Computed values

C9H8N12O8 in P-1 was studied in r²SCAN+rVV10, where its nearest neighbours (H–N) equals 1.01 Å, its nearest neighbours (C–H) equals 1.08 Å, its nearest neighbours (O–N) equals 1.21 Å, its nearest neighbours (C–N) equals 1.29 Å, its nearest neighbours (N–N) equals 1.32 Å and its nearest neighbours (C–C) equals 1.38 Å.
CuPdScO4 in Imma was studied in r²SCAN, where its shear modulus equals 50.7 GPa, its Young's modulus equals 138 GPa, its Poisson ratio equals 0.36, its density equals 5.76 g/cm³, its hydrostatic bulk modulus equals 161 GPa and its universal anisotropy index equals 0.29.
BaMgAu2In in I-4m2 was studied in r²SCAN, where its elastic constant (C11) equals 69.6 GPa, its elastic constant (C12) equals 49.0 GPa, its elastic constant (C13) equals 48.1 GPa, its elastic constant (C33) equals 78.3 GPa, its elastic constant (C44) equals 24.9 GPa and its elastic constant (C66) equals 12.6 GPa.
C11H8Br3O7Re in P-1 was studied in r²SCAN+rVV10, where its mean Bader basin volume (Re) equals 13.6 Å³, its mean Bader basin volume (H) equals 4.5 Å³, its mean Bader basin volume (C) equals 9.5 Å³, its mean Bader basin volume (O) equals 16.5 Å³ and its mean Bader basin volume (Br) equals 33.2 Å³.
Na4SrAs2 in R-3m was studied in r²SCAN+rVV10, where its electron density of states mass equals 0.12 m_e, its effective density of conduction states at 300 K equals 1.1e+18 per cm³, its distance to the next conduction band equals 1.89 eV, its hole mass equals 0.75 m_e, its hole density of states mass equals 2.4 m_e and its effective density of valence states at 300 K equals 9.3e+19 per cm³.
Within r²SCAN, Nb6VSn in Cmmm is found to have an interband ε2 (3 eV) of 19 and an interband ε2 (5 eV) of 14.
C6H4Cl4GaNSTe in P-1 was studied in HSE06, where its calculated band gap equals 1.58 eV.
Within r²SCAN, Sc3Cu2Ga2 in Immm is found to have a width of hyperbolic range of 0.00 eV and a mean interband ε2 from 800 to 2500 nm of 34.
Within r²SCAN+rVV10, C20H24CdCl2N4O10 in P-1 is found to have an electron mass (at 11° from a) of 0.64 m_e, an electron mass (at 24° from [1−1−1]) of 4.5 m_e and an electron mass (at 22° from the normal to the ab plane) of 5.2 m_e.
Mg2Ti3O8 in P63mc was studied in r²SCAN, where its electron mass (in the ab plane) equals 1.9 m_e.
Co3O2(BO3) ludwigite was studied in r²SCAN+U, where its electron effective mass equals 1.80 m_e.
Within r²SCAN, HfPd6Zn in P4/mmm is found to have a plasma frequency of 4.17 eV, a rms Fermi velocity of 4.05 ×10⁵ m/s, a resistivity times mean free path of 13.7 ×10⁻¹⁶ Ω m², a lowest plasma frequency of 4.03 eV, a highest plasma frequency of 4.42 eV and a resistivity times mean free path along best axis of 11.2 ×10⁻¹⁶ Ω m².